Simulation summary

Crystal & Symmetry & System & Functional & Remark & Result \\
\hline
vacancy-ordered double perovskite caesium hexachloroplatinate & - & +1.6% strain along the [110] axis, no transverse cell relaxation & vdW-DF3-opt1 & - & strain energy 0.396 meV atom⁻¹; σ_uniaxial (tensile > 0) 0.446 GPa \\
InGa2TeSe2 & P3m1 & -2% biaxial strain in the (0001) plane & r2SCAN+D3(BJ) & - & strain energy 7.594 meV atom⁻¹; half-trace of the in-plane stress tensor (compression negative) -2.153 GPa \\
Sn4TeS7 & P3m1, #156 & under biaxial strain of -1.5% in the (0001) plane & MACE-MPA-0+D3(BJ) (machine-learned potential) & - & strain energy 5.296 meV atom⁻¹; half-trace of the in-plane stress tensor (compression negative) -2.484 GPa \\
MnFePt2Ni4 & Pmm2, #25 & (001) in-plane biaxial strain of +1.6%, no out-of-plane cell relaxation & CHGNet 0.3.0 (machine-learned potential) & - & strain energy 5.275 meV atom⁻¹; half-trace of the in-plane stress tensor (compression negative) 4.254 GPa \\
WMoAs2Br2 & P3m1, #156 & under biaxial strain of -2% in the (0001) plane & PET-MAD-S 1.6+D3(BJ) (machine-learned potential) & - & strain energy 11.95 meV atom⁻¹; half-trace of the in-plane stress tensor (compression negative) -4.797 GPa \\
zeta phase FeZn13 & - & (001) in-plane biaxial strain of +2.4%, no out-of-plane cell relaxation & r2SCAN meta-GGA & doubtful & strain energy 11.16 meV atom⁻¹ \\
Nb4Mn3Fe & Pmmm, #47 & under biaxial strain of +0.8% in the (010) plane & PET-OMat-S (machine-learned potential) & - & strain energy 1.589 meV atom⁻¹; half-trace of the in-plane stress tensor (compression negative) 2.217 GPa \\
C2H2N4O12 & P21/c, #14 & (010) in-plane biaxial strain of +2.4%, no out-of-plane cell relaxation & PET-OMat-S+D3(BJ) (machine-learned potential) & - & strain energy 0.773 meV atom⁻¹; half-trace of the in-plane stress tensor (compression negative) 0.342 GPa \\
Hf3NbC2Si2 & P3m1, #156 & +4.5% strain along the [1-100] axis, no transverse cell relaxation & PET-OMat-S (machine-learned potential) & - & strain energy 23.96 meV atom⁻¹; σ_uniaxial (tensile > 0) 10.68 GPa \\
Ti5Al2C3 MAX phase & - & under biaxial strain of +2% in the (11-20) plane & SevenNet-l3i5 (machine-learned potential) & - & strain energy 9.445 meV atom⁻¹; half-trace of the in-plane stress tensor (compression negative) 5.562 GPa \\
nickel & - & under biaxial strain of +1.5% in the (110) plane & ADP (force field) & - & strain energy 5.390 meV atom⁻¹; half-trace of the in-plane stress tensor (compression negative) 5.175 GPa \\
BeCdZnSe3 & Imm2, #44 & uniaxially strained by -1.2% along [010] & DFT-LDA & - & strain energy 0.841 meV atom⁻¹; σ_uniaxial (tensile > 0) -0.969 GPa \\
CdHg2ZnTe4 & I-4, #82 & under biaxial strain of +1.6% in the (001) plane & Stillinger-Weber (force field) & - & strain energy 2.899 meV atom⁻¹; half-trace of the in-plane stress tensor (compression negative) 0.892 GPa \\
La4CoBiSb & Amm2, #38 & uniaxially strained by +3% along [100] & MACE-MPA-0 (machine-learned potential) & - & strain energy 4.645 meV atom⁻¹; σ_uniaxial (tensile > 0) 1.588 GPa \\
In3Al2N2P3 & R3m, #160 & under biaxial strain of -3% in the (0001) plane & DFT (PBEsol) & - & strain energy 20.25 meV atom⁻¹; half-trace of the in-plane stress tensor (compression negative) -5.870 GPa \\
MnFe3Co3 & Fmm2, #42 & uniaxially strained by -1.2% along [010] & MEAM (force field) & - & strain energy 0.916 meV atom⁻¹; σ_uniaxial (tensile > 0) -2.083 GPa \\
hexagonal InGaO3 & - & shear strain of +2.25% between the [11-20] and [0001] directions & r2SCAN meta-GGA & - & strain energy 1.824 meV atom⁻¹; shear stress τ 2.251 GPa \\
Tl2Ni3Se4 & Fmmm, #69 & shear strain of +1.2% between the [010] and [100] directions & SevenNet-0 (machine-learned potential) & doubtful: it relaxed to a cell whose proportions differ from the given one's by over 8% & strain energy 0.028 meV atom⁻¹; shear stress τ 0.036 GPa \\
Fe5Si & P-3m1 & -1% biaxial strain in the (0001) plane & PET-OMat-S (machine-learned potential) & - & strain energy 2.854 meV atom⁻¹; half-trace of the in-plane stress tensor (compression negative) -4.178 GPa \\
NaRhF6 & R-3, #148 & under biaxial strain of +0.5% in the (0001) plane & DFT (PBEsol) & doubtful: the cell may not be fully relaxed & strain energy -0.176 meV atom⁻¹ \\
InGa3Sb2As2 & P3m1 & +1.2% uniaxial strain along [1-100] & PET-MAD-S 1.6 (machine-learned potential) & - & strain energy 0.952 meV atom⁻¹; σ_uniaxial (tensile > 0) 0.917 GPa \\
Li2MgBr4 & Cmmm, #65 & uniaxially strained by -0.8% along [010] & DFT (PBEsol) & - & strain energy 0.173 meV atom⁻¹; σ_uniaxial (tensile > 0) -0.268 GPa \\
Hf8NiPd & P4/mmm, #123 & uniaxially strained by +1% along [110] & MACE-MPA-0 (machine-learned potential) & - & strain energy 0.512 meV atom⁻¹; σ_uniaxial (tensile > 0) 0.825 GPa \\
Sc5SeS4 & Immm, #71 & uniaxially strained by -1% along [100] & PET-OMAD-S (machine-learned potential) & - & strain energy 0.542 meV atom⁻¹; σ_uniaxial (tensile > 0) -0.997 GPa \\